DFT results

We ran harmonic transition-state theory on optB88-vdW//rev-vdW-DF2 on the conversion of adsorbed CH3N(C)CH2CHCH2 and adsorbed oxygen into adsorbed CH3N(C)CH2CCH2 and adsorbed OH on Ni(111) (remark: the same calculation in rev-vdW-DF2 missed its lab check on barriers) and found that its base-10 logarithm of the per-site forward rate constant in s⁻¹ at 200 °C and unit coverages is -0.3, its base-10 logarithm of the per-site forward rate constant in s⁻¹ at 300 °C and unit coverages is 2.1, its base-10 logarithm of the per-site forward rate constant in s⁻¹ at 400 °C and unit coverages is 3.8 and its 300 °C reverse rate constant per site at unit coverages, log10(k/s⁻¹) is 4.5. We ran r²SCAN+rVV10 on V_O near the a-HfO2/1L-WS2 interface (3.2 Å into the amorphous HfO2 from interface 1, total charge +1, reaction: H in the O vacancy → the vacancy + H on a nearby anion) (remark: one path at one site in one model; not checked against measurements) and found that its forward activation energy is 2.46 eV. When a C atom (in CH3; bonded to 3 H, and to O of the surface) of reacted CH2 (turned into CH3 (with H from the slab, on O)) on hydroxyl-covered (0001) face of alpha-Al2O3 bearing 15.3 bridged OH groups per square nanometre (at a coverage of 0.73/nm²) is calculated with HSE06 ΔSCF on r²SCAN+rVV10 geometries (remark: not checked against measurements; other products may be lower), the C 1s CLS relative to C coordinated to 4 H in an isolated CH4 molecule is -0.54 eV. When an extra Cu atom in amorphous W36Si14N50 (relaxed from the largest voids, mean over sites) is calculated with PBEsol on r²SCAN geometries (remark: not checked against measurements; a learned potential made the glass; the glass settled further at some sites), the dissolution energy relative to bulk Cu is 0.36 eV. When Li on In's site in bixbyite In2O3 in Ia-3 (charge -1, spin 1/2, on the In site with 6 O at a mean 2.19 Å, about C1 symmetry, nucleus: Li with 3 O at 1.92 to 2.33 Å, part of the defect, 2.78 Å from the atom with the most spin) is calculated with HSE06 (remark: this charge is never the stable one), the smallest-magnitude principal value of the ⁷Li hyperfine tensor is 0.98 MHz, the A(⁷Li) principal value (middle in magnitude) is -3.04 MHz and the A(⁷Li) principal value (largest in magnitude) is -3.21 MHz. When the aqueous reaction Si(NHSiH3)2(OH)-NHSiH3 + NH2O⁻ (Si–N scission, SiN_x cluster model) (3 added explicit waters, c(etchant) = 1 mol/L, along the associative path) is calculated with ωB97M-V/C-PCM//B3LYP-D4 (remark: this method missed its lab check), the Gibbs free energy of the product complex relative to the separated reactants at 25 °C is -26.5 kJ mol⁻¹. When a freestanding nanowire (growth direction [110], diameter 0.86 nm) of intermetallic NiAl in #221 (20 atoms/cell, cell formula Al10Ni10) is calculated with PBEsol on rescaled r²SCAN geometries (remark: this method missed its lab check on elements' work functions), the work function is 4.39 eV. When the etch step *TaCl3 + *Cl → TaCl4(g) (the Ta is an adatom, and takes Cl from the terrace) on Ta(110) with 0.8 Cl/nm² on the terrace (cell area 1.23 nm²) is calculated with RPBE//r²SCAN+rVV10 (remark: not checked against measurements; its electronic state is in doubt; the open-shell product is less sure), the energy of the desorbed gaseous product relative to its adsorbed state is 2.51 eV. When a freestanding nanowire (growth direction [100], diameter 0.98 nm) of tantalum phosphide TaP in #109 (16 atoms per unit cell, composition Ta8P8, T = 300 K, transport along the wire axis, projected onto atomic spheres) is calculated with r²SCAN (remark: magnetic here, unlike the bulk, perhaps spuriously), the fraction of the ballistic conductance carried by undercoordinated atoms is 74.0 %. We ran r²SCAN on a dangling bond on an N atom bonded to two Si, near the Si4O5N2–Si(001) interface (3.7 Å into the amorphous Si4O5N2 from interface 2, total charge 0, reaction: N• + H2 → N-H + H) (remark: one path at one site in one model; the reactants have a lower arrangement; only H's modes are counted; not checked against measurements) and found that its zero-point energy of the transition state minus that of the reactant state, with hydrogen is -0.082 eV, its ΔE_ZPE‡ (forward, D) is -0.058 eV, its ΔZPE‡_rev (H) is -0.050 eV, its zero-point contribution to the barrier of the back reaction with deuterium is -0.036 eV, its reaction ZPE change, products minus reactants, with ¹H is -0.032 eV and its change in reaction energy due to zero-point energy, deuterated is -0.022 eV. When the reaction MoONCl2* → MoOCl2* + N* on Mo/N-terminated β-Mo2N(001) is calculated with r²SCAN+rVV10//rev-vdW-DF2 (remark: this method puts whole depositions too far uphill), the reaction energy for separately adsorbed reactants and products is 0.41 eV. We ran CCSD(T)//PBE0-D3(BJ) on the gas-phase reaction MoCl5(OEt) → MoCl5 + OEt (remark: not checked against measurements) and found that its ΔH_diss(298 K) of the bond is 200.9 kJ mol⁻¹. When pyridine adsorbed on a free monolayer of h-BN (coverage 0.74 per nm², intact) is calculated with rev-vdW-DF2//r²SCAN+rVV10 (remark: not checked against measurements), the adsorption energy (negative if bound) is -0.41 eV. When an S atom (bonded to 2 O, and to Ru of the surface) of intact adsorbed SO2 on adsorbate-free Ru(0001) (at a coverage of 0.99/nm²) is calculated with PBEsol ΔSCF on r²SCAN+rVV10 geometries, the BE(S 2p3/2) relative to the Fermi edge with single-line experimental calibration is 164.26 eV. When the anatase modification of TiO2 ((001) film strained 50% of the way to the lattice of SrVO3, space group I41/amd, the ideal anatase cell's axes a ≤ b) is calculated with PBEsol on r²SCAN+rVV10 geometries (remark: this method missed its lab check), the aa component of the electronic dielectric tensor is 6.89, the ε∞ (E ∥ b) is 6.89 and the clamped-ion dielectric constant in the c direction is 6.33. We ran harmonic transition-state theory on rev-vdW-DF2 on the reaction Mo((CH3)3CN)* → Mo* + (CH3)3CN* on Si-terminated Mo5Si3(110) (remark: this method missed its lab check on barriers; the saddle has no imaginary mode on a rigid slab) and found that its log10 k_fwd (s⁻¹) at 200 °C is -2.7, its log10 k_fwd (s⁻¹) at 300 °C is -0.1, its log10 k_fwd (s⁻¹) at 400 °C is 1.8 and its 300 °C reverse rate constant per site at unit coverages, log10(k/s⁻¹) is 3.7. We ran rev-vdW-DF2 on an adlayer of CHC on Mo(111) (1.2 nm² cell) and found that its work function at a coverage of 0.8 per nm² is 4.25 eV, its mean atoms-in-molecules (Bader) net charge per adsorbate at 0.8 per square nanometre is -1.57 e, its work function at a coverage of 2.5 per nm² is 4.21 eV, its mean atoms-in-molecules (Bader) net charge per adsorbate at 2.5 per square nanometre is -1.60 e, its work function at a coverage of 5.0 per nm² is 4.17 eV and its mean atoms-in-molecules (Bader) net charge per adsorbate at 5.0 per square nanometre is -1.54 e. When the reaction Ru(tmm)(CO)3 → Ru(tmm)(CO)2* + CO (Ru(tmm)(CO)3 = tricarbonyl(trimethylenemethane)ruthenium) at a full inhibitor layer of butylphosphonic acid (bound by BuPO3H2 + OH* → PC4H10O3* + H2O; 4.5 per nm²), less one molecule per cell, on hydroxylated monoclinic ZrO2 (-111) surface with a bridging OH density of 4.5 nm⁻² (10 Pa gas pressure, 1.33 nm² cell) is calculated with transition-state theory on r²SCAN+rVV10 (remark: not checked against measurements; a surface atom is drawn up, over an unknown barrier; from a constrained structure, not a true saddle; the final products' energy is unknown; the reference layer relaxed to a lower form; with estimated vibrations), the log₁₀ of the net reaction rate per surface site (s⁻¹) at 150 °C, side reactions ignored is -69.3, the log₁₀ of the net reaction rate per surface site (s⁻¹) at 250 °C, side reactions ignored is -56.2 and the log₁₀ of the net reaction rate per surface site (s⁻¹) at 350 °C, side reactions ignored is -47.3. We ran optB88-vdW//rev-vdW-DF2 on NH adsorbed on Ir(211) (A = 1.09 nm²) and found that its E_f per adsorbate at 0.9 nm⁻² (average, referenced to NH3(g) and H2(g)) is -0.43 eV, its E_f per adsorbate at 3.7 nm⁻² (average, referenced to NH3(g) and H2(g)) is -0.19 eV, its E_f per adsorbate at 5.5 nm⁻² (average, referenced to NH3(g) and H2(g)) is 0.01 eV, its E_f per adsorbate at 7.3 nm⁻² (average, referenced to NH3(g) and H2(g)) is 0.17 eV, its E_f per adsorbate at 9.1 nm⁻² (average, referenced to NH3(g) and H2(g)) is 0.30 eV and its E_f per adsorbate at 11.0 nm⁻² (average, referenced to NH3(g) and H2(g)) is 0.39 eV. We ran ωB97M-V//r²SCAN+rVV10 on CF2 adsorbed on Si(100)-(2×1), with one Cl on each dimer atom (coverage 0.85 per nm², intact) (remark: not checked against measurements; at best metastable, as a reacted form is lower in r2SCAN+rVV10) and found that its adsorption energy (negative if bound) is -0.12 eV. We ran RPBE//rev-vdW-DF2 on the reaction SiOH* → OH* + Si* on Mo/Si-terminated tetragonal MoSi2(110) (remark: the barrier may be too low, as DFT didn't follow the whole path) and found that its intrinsic activation energy of the surface step, from the adsorbed reactant is 0.95 eV. When substitutional Cu on the Hf site in baddeleyite-type HfO2 (charge-state-specific ground-state geometry) is calculated with r²SCAN (remark: the supercell may bias an open shell's anisotropy; not checked against measurements), the algebraically smallest eigenvalue of Pij, the elastic dipole tensor, in the -2 charge state with EF at the valence-band edge (positive if the crystal expands) is -0.8 eV, the elastic dipole tensor, middle principal component, q = -2, EF at VBM, positive if the defect expands the lattice is 3.2 eV and the largest principal value of the elastic dipole tensor in charge state -2 with the Fermi level at the VBM (positive for lattice expansion) is 8.2 eV. When the aqueous reaction HF + H4O6Si4 (SMILES O1[SiH]2O[SiH]3O[SiH]1O[SiH](O2)O3) → H5FO6Si4 (SMILES O[SiH]1O[SiH]2O[SiH](F)O[SiH](O1)O2) (1 M undissociated species in pure water, implicit solvent only) is calculated with DLPNO-CCSD(T)/CBS//B3LYP-D4 plus ωB97M-V/SMD solvation (remark: checked against only a few measurements; the continuum hydrates HF too weakly), the ΔrG(25 °C) is -83.3 kJ mol⁻¹. We ran BEEF-vdW on rev-vdW-DF2 geometries on an ordered monolayer of the thiol C11H22S (R-SH → RS* + ½ H2, R = undec-10-enyl) on bare Cu(111) substrate (packing density 5.21 molecules/nm², 2 per supercell) (remark: this kind of calculation missed its lab check; without the metal adatoms that real thiolates bind; such changes were mostly too negative) and found that its change in work function after coating (Δφ) is -0.94 eV. When an extra Mg atom in amorphous SiBCN with 8% H (charge 0, mean over cells' lowest sites) is calculated with DD-PBE0 on r²SCAN geometries (remark: not checked against measurements; the glass is a bond-switching model; the guest binds to a flaw of the glass in some cells), the solution energy referenced to the isolated Mg atom is -4.49 eV. We ran transition-state theory on rev-vdW-DF2//r²SCAN+rVV10 on thiophene adsorbed on amorphous SiO2 with 4.1 OH per nm² (1.45 nm² cell) (remark: not checked against measurements; one patch of a glass that a learned potential made; the reference surface relaxed to a lower form; the slab has a lower form) and found that its Arrhenius parameter Ea of molecular desorption at 250 °C is 0.54 eV, its log10 of the molecular desorption rate constant in s⁻¹ at 150 °C is 9.4, its log10 of the molecular desorption rate constant in s⁻¹ at 250 °C is 10.7, its log10 of the molecular desorption rate constant in s⁻¹ at 350 °C is 11.5 and its log10 of the molecular desorption rate constant in s⁻¹ at 450 °C is 12.0. We ran LAK + Boltzmann transport with a constant mean free path on the lead niobium sulfide PbNbS2 in #194 (geometry optimized at the r²SCAN level) (remark: the same calculation in r2SCAN missed its lab check; so anisotropic that a polycrystal's value can lie far from the mean) and found that its normal Hall coefficient at 295 K (low field along a, negative for n-type conduction) is 11.0 ×10⁻¹⁰ m³/C, its RH (ordinary, B → 0, B ∥ c, T = 295 K, negative if electron-like) is 7.23 ×10⁻¹⁰ m³/C and its orientation-averaged normal Hall coefficient at 295 K (low field, negative for n-type conduction) is 9.74 ×10⁻¹⁰ m³/C. We ran r²SCAN on substitutional Co at the Ru site of the Σ5 (310)[001] symmetric tilt grain boundary in CsCl-type RuAl (most stable solute configuration, Γ = 1/0.84 atoms/nm²) and found that its distance from the Co solute to the nearest Al atom is 2.38 Å, its distance from the Co solute to the nearest Ru atom is 2.50 Å, its Bader charge of the cobalt solute is -0.23 e, its magnetic moment of the Co solute (Hirshfeld) is 1.87 μ_B and its Voronoi volume of the Co solute is 15.5 Å3. When LuRh4B4 in P42/nmc (r2SCAN structure) is calculated with HSE06 + Boltzmann transport with a constant mean free path (remark: the same calculation in r2SCAN missed its lab check), the normal Hall coefficient at 295 K (low field along a, negative for n-type conduction) is -0.588 ×10⁻¹⁰ m³/C, the RH (ordinary, B → 0, B ∥ c, T = 295 K, negative if electron-like) is -3.09 ×10⁻¹⁰ m³/C and the orientation-averaged normal Hall coefficient at 295 K (low field, negative for n-type conduction) is -1.42 ×10⁻¹⁰ m³/C. When a Xe atom (no bond to the surface) of reacted XeF2 (split into Xe (with no bond to the surface) and 2 × F (on Ti)) on TiN(111) covered by 2/3 ML O + 1/3 ML OH, both on the N sites that continue the bulk lattice (at a coverage of 1.08/nm²) is calculated with r²SCAN ΔSCF on r²SCAN+rVV10 geometries (remark: its lab check passed, but had no case like this; an idealized termination; other products may be lower; the hole is probably overscreened in this small cell), the BE(Xe 3d5/2) relative to the Fermi edge with single-line experimental calibration is 671.39 eV. We ran r²SCAN+rVV10//rev-vdW-DF2 on PF adsorbed on Si-terminated IrSi(011) (axes b < a < c) (remark: the same calculation in rev-vdW-DF2 missed its lab check) and found that its formation energy taking HF(g), PH3(g) and H2(g) as reference states is -1.65 eV. When a two-atom system of uncharged Ca and Sr in free space (lowest-energy electronic solution found, vs. two non-interacting atoms) is calculated with scalar-relativistic r²SCAN (remark: not checked against measurements), the interaction potential at an internuclear distance of 0.6 Å is 793.9 eV, the interaction potential at an internuclear distance of 0.7 Å is 498.6 eV, the interaction potential at an internuclear distance of 0.8 Å is 322.9 eV, the interaction potential at an internuclear distance of 0.9 Å is 211.5 eV, the interaction potential at an internuclear distance of 1 Å is 140.7 eV and the interaction potential at an internuclear distance of 1.1 Å is 96.62 eV.